First-principles data

When a 5-atom Sb cluster on 4H-SiC(0001), with one H on each top Si atom (lowest form found, unreacted with the surface) is calculated with rev-vdW-DF2 (remark: the same calculation in r2SCAN+rVV10 missed its lab check), the per-atom atomisation energy of the adsorbed cluster into gas-phase atoms, leaving the clean slab is 2.37 eV and the energy to split into supported clusters of 3 and 2 atoms is 2.24 eV.
We ran RPBE on Sn_3 on Ru(0001) with 1 ML of H in fcc hollows (most stable structure located, not reacted with the substrate) (remark: the same calculation in r2SCAN+rVV10 missed its lab check; a cluster reacted with the surface in this method) and found that its per-atom atomisation energy of the adsorbed cluster into gas-phase atoms, leaving the clean slab is 2.79 eV.
We ran PBEsol on a 5-atom Sn cluster on monolayer 1T-PtSe2 (lowest form found, unreacted with the surface) (remark: the same calculation in r2SCAN+rVV10 missed its lab check; the program warned about an electronic state) and found that its per-atom atomisation energy of the adsorbed cluster into gas-phase atoms, leaving the clean slab is 2.95 eV.
When Sn2 supported on trimethylsilylated α-cristobalite SiO2(101) with OSiMe3 and OH surface densities of 2.4 and 2.4 nm⁻², respectively (most stable structure located, not reacted with the substrate) is calculated with PBEsol (remark: the same calculation in r2SCAN+rVV10 missed its lab check; may include a change of the surface itself; an atom lies within the surface; the program warned about an electronic state), the per-atom atomisation energy of the adsorbed cluster into gas-phase atoms, leaving the clean slab is 1.56 eV.